DFT results

Calculations on IrLa4Ca (P21/m, No. 11) with DFT-r2SCAN yield a ΔH_f of -0.29 eV atom⁻¹.

With DFT-r2SCAN, we obtain for RhRu2Y3 (P4/mmm, No. 123) an elastic shear modulus of 49.4 GPa, a modulus of elasticity in tension of 130 GPa, a Poisson coefficient of 0.32, a mass density of 8.07 g/cc, a K of 119 GPa and an A_U of 0.34.

Calculations on DyPm2Li3Te6 (C2/m, No. 12) with r2SCAN+rVV10 (remark: 4f levels left out) yield an energy above the convex hull of 0.0 meV/atom, a mass density of 5.86 g/cc and an E_form (SOC) of -1.514 eV atom⁻¹.

With DFT-r2SCAN, we obtain for AgBiS2 (R-3m) an electron band mass of 0.27 m_e.

With DFT-r2SCAN, we obtain for AlZn2Sc (Amm2, No. 38) an imaginary part of the dielectric constant due to interband transitions at 3 eV of 12 and an imaginary part of the dielectric constant due to interband transitions at 5 eV of 11.

Calculations on Ru2MnTa (P4/mmm, No. 123) with DFT-r2SCAN yield a Ta 5d partial density of states at the Fermi level per eV per Ta atom of 0.16, a Mn 3d partial density of states at the Fermi level per eV per Mn atom of 0.31 and a Ru 4d partial density of states at the Fermi level per eV per Ru atom of 0.47.

Calculations on MoPt9Al2 (P4/mmm) with DFT-r2SCAN yield a calculated E_g (with SOC) of 0.00 eV.

With DFT-r2SCAN, we obtain for Zr3RhPt2ZnIn2 (Amm2) a Zr 4d partial density of states at the Fermi level per eV per Zr atom of 0.83, a Rh 4d partial density of states at the Fermi level per eV per Rh atom of 0.64, a Pt 5d partial density of states at the Fermi level per eV per Pt atom of 0.18, a Zn 3d partial density of states at the Fermi level per eV per Zn atom of 0.010, an In 5s partial density of states at the Fermi level per eV per In atom of 0.034 and an In 5p partial density of states at the Fermi level per eV per In atom of 0.51.